clean m-HfO2(-111), surface Hf atom (bonded to 6 O, and to Cl of the adsorbate; 1.4 Å below the adsorbate-free surface's top heavy atom; one of 3 alike) beside intact adsorbed TiCl4, surface concentration Γ = 0.76 nm⁻²
functional: HSE06 ΔSCF on r2SCAN+rVV10 geometries
remark: its lab check passed, but had no case like this; less sure for a transition metal in a compound
XPS chemical shift of Hf 4f7/2 from the substrate component: 0.16 eV